Relaxed structures from a DFT study of the aqueous cleavage of the Si-N bond of Si(NHSiH3)2(NH2)-NH2 (a cluster model of silicon nitride) by HF with H3PO4; 3 further explicit waters, its parts already together

They can include metastable forms and fragments. Learned potentials proposed many of the starting structures.

The reactants' complex (1 F, 22 H, 4 N, 7 O, 1 P and 3 Si atoms, singlet), relaxed in B3LYP-D4 in a continuum of water:
38
pbc="F F F"
N 0.183 1.472 0.097
Si -0.754 0.494 -1.095
N 0.148 0.473 -2.513
Si -0.313 0.08 -4.153
N -2.349 1 -1.261
Si -3.054 2.215 -2.302
N -0.797 -1.108 -0.264
F -0.697 1.076 2.52
O 1.432 -1.653 1.111
P 1.448 -1.735 2.63
O 1.31 -0.273 3.245
O 2.656 -2.374 3.24
O 0.147 -2.533 3.114
O 2.845 0.397 0.173
O 4.774 -0.767 2.161
O -2.012 -1.13 2.275
H 1.197 1.203 0.122
H -0.19 1.366 1.099
H 1.149 0.655 -2.39
H -1.771 -0.174 -4.144
H 0.408 -1.129 -4.621
H 0.004 1.207 -5.061
H -3.01 0.58 -0.6
H -1.967 2.728 -3.166
H -3.626 3.321 -1.497
H -4.128 1.621 -3.131
H -1.023 -1.872 -0.914
H -1.489 -1.157 0.518
H 3.183 0.221 -0.718
H 0.128 -1.36 0.218
H 0.508 0.273 2.946
H 0.15 2.474 -0.131
H -2.893 -1.174 2.675
H 2.39 -0.443 0.458
H 4.117 -1.366 2.578
H 4.253 -0.285 1.49
H -1.649 -0.218 2.459
H -0.709 -2.105 2.832

The products' complex (1 F, 22 H, 4 N, 7 O, 1 P and 3 Si atoms, singlet), relaxed in B3LYP-D4 in a continuum of water:
38
pbc="F F F"
N 0.953 2.336 -0.039
Si 0.031 1.614 -1.298
N 0.914 0.277 -1.869
Si 0.616 -0.721 -3.252
N -1.559 1.32 -0.73
Si -3.081 1.542 -1.541
N 1.538 -3.302 1.464
F -0.201 2.619 -2.558
O -0.828 0.723 3.347
P -0.071 -0.333 2.418
O 0.407 -1.461 3.282
O -0.942 -0.674 1.235
O 1.247 0.438 1.904
O 2.837 -1.082 0.166
O -0.793 -2.983 -0.135
O -1.953 2.644 1.878
H 0.531 3.136 0.437
H 1.93 2.552 -0.244
H 1.635 -0.081 -1.229
H 0.23 -2.104 -2.858
H 1.816 -0.83 -4.119
H -0.498 -0.114 -4.017
H -1.54 0.534 -0.053
H -3.223 0.705 -2.761
H -3.231 2.962 -1.941
H -4.157 1.173 -0.59
H 2.237 -2.71 0.976
H 1.945 -4.197 1.748
H 2.397 -0.516 0.838
H -1.262 1.465 2.829
H -1.807 2.339 0.954
H 1.088 1.169 1.223
H -1.47 3.483 1.944
H 3.777 -0.851 0.214
H -0.559 -2.772 -1.052
H -0.87 -2.103 0.322
H 1.187 -2.761 2.288
H 0.73 -3.438 0.819

An intermediate (1 F, 22 H, 4 N, 7 O, 1 P and 3 Si atoms, singlet), relaxed in B3LYP-D4 in a continuum of water:
38
pbc="F F F"
N 1.845 1.265 0.794
Si 1.528 0.195 -0.818
N 3 0.711 -1.526
Si 3.612 0.276 -3.092
N 1.264 -1.214 0.173
Si 1.022 -2.822 -0.477
N 0.04 1.271 -1.146
F 1.084 -0.681 -2.223
O -2.872 0.297 2.921
P -1.731 0.394 1.955
O -0.994 -1.034 1.976
O -0.721 1.494 2.148
O -2.249 0.537 0.443
O -3.95 -1.345 -0.236
O -4.804 -1.501 2.339
O -0.493 3.628 0.469
H -4.32 -1.536 0.666
H -4.609 -2.327 2.806
H -4.099 -0.863 2.629
H 3.807 -1.187 -3.247
H 4.933 0.942 -3.229
H 2.737 0.74 -4.197
H 1.755 -1.218 1.07
H -0.293 -2.922 -1.149
H 1.032 -3.741 0.689
H 2.085 -3.254 -1.417
H 2.614 0.888 1.358
H 0.062 2.23 -0.747
H -0.12 1.362 -2.155
H 1.006 1.305 1.407
H 2.095 2.237 0.586
H -0.828 0.859 -0.749
H -2.887 -0.189 0.148
H -0.637 2.933 1.158
H -3.487 -2.154 -0.501
H -0.246 -1.084 1.329
H 3.618 1.311 -0.981
H 0.205 4.196 0.827

An intermediate (1 F, 22 H, 4 N, 7 O, 1 P and 3 Si atoms, singlet), relaxed in B3LYP-D4 in a continuum of water:
38
pbc="F F F"
N -0.535 -2.074 -0.774
Si -0.834 -0.141 -0.98
N -0.662 -0.235 -2.742
Si 0.771 0.044 -3.636
N -1.1 -0.073 1.006
Si -2.699 -0.533 1.686
N -1.263 1.773 -1.018
F -2.515 -0.464 -1.053
O 2.748 -0.028 2.356
P 2.529 -1.449 1.911
O 2.512 -1.549 0.318
O 3.436 -2.519 2.423
O 0.987 -1.764 2.345
O -0.596 2.76 1.728
O 0.848 0.155 -0.738
O 1.89 2.045 0.965
H 0.272 -2.353 -1.338
H -1.337 -2.592 -1.144
H -1.496 -0.462 -3.28
H 1.345 1.407 -3.45
H 0.44 -0.095 -5.083
H 1.871 -0.919 -3.347
H -0.363 -0.642 1.456
H -2.561 -0.49 3.161
H -3.706 0.454 1.256
H -3.022 -1.91 1.265
H -2.187 1.911 -1.436
H -1.261 2.274 -0.12
H -0.598 2.264 -1.623
H 2.272 1.296 1.509
H -0.36 -2.435 0.168
H -0.887 0.886 1.338
H 1.875 -0.898 -0.125
H -0.701 2.878 2.683
H 1.139 0.944 -0.229
H 0.746 -2.701 2.25
H 0.371 2.624 1.573
H 2.632 2.615 0.717

An intermediate (1 F, 22 H, 4 N, 7 O, 1 P and 3 Si atoms, singlet), relaxed in B3LYP-D4 in a continuum of water:
38
pbc="F F F"
N 1.42 0.602 -0.583
Si -0.249 0.968 0.367
N 0.491 2.31 1.28
Si 0.341 3.984 0.938
N 0.039 -0.348 1.597
Si 0.516 -0.063 3.246
N -2.04 1.319 1.091
F -0.688 2.004 -0.927
O -0.365 -2.861 -0.704
P 1.108 -3.155 -0.504
O 1.585 -4.564 -0.554
O 1.591 -2.494 0.864
O 1.819 -2.261 -1.659
O -1.247 -2.836 -3.302
O -1.082 -0.353 -0.7
O -1.486 -0.129 -3.276
H 1.636 1.375 -1.217
H 2.204 0.539 0.073
H 1.315 2.09 1.839
H 0.989 4.442 -0.326
H 0.977 4.752 2.044
H -1.088 4.387 0.853
H -0.73 -1.025 1.587
H -0.41 0.815 4.011
H 0.57 -1.377 3.938
H 1.867 0.548 3.28
H -2.002 1.561 2.085
H -2.501 2.101 0.616
H -2.666 0.514 1.001
H -1.413 -1.109 -3.418
H 1.445 -0.261 -1.141
H 1.087 -1.649 1.114
H -0.806 -1.325 -0.654
H -2.088 -3.314 -3.361
H -1.225 -0.144 -1.676
H 2.784 -2.37 -1.7
H -0.957 -2.93 -2.361
H -0.74 0.258 -3.76

An intermediate (1 F, 22 H, 4 N, 7 O, 1 P and 3 Si atoms, singlet), relaxed in B3LYP-D4 in a continuum of water:
38
pbc="F F F"
N 1.618 2.096 -0.534
Si 0.504 0.639 -1.187
N -0.731 -0.749 -1.769
Si -1.673 -0.456 -3.281
N 1.092 -0.486 0.251
Si 2.455 -1.64 -0.038
N -0.885 1.318 -0.031
F -0.073 1.672 -2.401
O -0.893 -2.263 1.298
P -2.423 -1.652 1.533
O -3.36 -2.829 1.683
O -2.615 -0.852 0.242
O -2.336 -0.771 2.777
O 1.805 1.355 2.342
O 1.767 0.009 -2.144
O -0.802 1.35 2.965
H 1.849 2.05 0.471
H 2.509 2.109 -1.04
H -0.567 -2.762 2.064
H -2.6 0.661 -3.027
H -0.738 -0.192 -4.39
H -2.43 -1.702 -3.539
H 0.308 -1.059 0.632
H 3.69 -0.89 -0.319
H 2.598 -2.368 1.245
H 2.072 -2.588 -1.099
H -1.65 0.618 0.117
H -0.598 1.577 0.925
H -1.317 2.151 -0.44
H -1.389 0.531 2.903
H 1.182 3.01 -0.693
H 1.369 0.104 1.066
H -0.193 -1.614 -1.891
H 0.89 1.349 2.725
H 1.814 0.332 -3.054
H -1.433 -0.964 -1.012
H 2.388 0.983 3.019
H -1.204 1.924 3.632

An intermediate (1 F, 22 H, 4 N, 7 O, 1 P and 3 Si atoms, singlet), relaxed in B3LYP-D4 in a continuum of water:
38
pbc="F F F"
N -1.059 0.708 0.064
Si 0.64 1.133 -0.501
N 1.401 2.564 0.01
Si 1.306 4.137 -0.737
N 1.479 -0.053 -1.631
Si 1.626 0.362 -3.398
N 1.308 0.104 0.992
F -0.053 1.879 -1.863
O 0.379 -2.429 -1.627
P -0.505 -2.711 -0.41
O 0.269 -2.526 0.894
O -1.011 -4.254 -0.5
O -1.8 -1.902 -0.445
O -3.578 -2.157 1.549
O -1.237 -1.929 3.071
O -0.86 0.735 2.899
H -1.753 1.332 -0.361
H -1.151 0.789 1.102
H 1.966 2.535 0.858
H -0.087 4.643 -0.795
H 1.861 4.141 -2.111
H 2.113 5.048 0.112
H 2.418 -0.268 -1.267
H 0.296 0.21 -4.011
H 2.186 1.717 -3.531
H 2.568 -0.646 -3.929
H 0.997 -0.899 0.987
H -1.37 -0.282 -0.172
H -2.961 -2.058 0.772
H 0.991 -1.05 -1.605
H -0.652 -2.181 2.306
H 2.333 0.097 1.039
H -0.285 -4.897 -0.441
H -4.122 -1.356 1.545
H -1.04 -0.231 3.066
H -2.14 -2.022 2.693
H 0.975 0.492 1.886
H -1.449 1.226 3.491
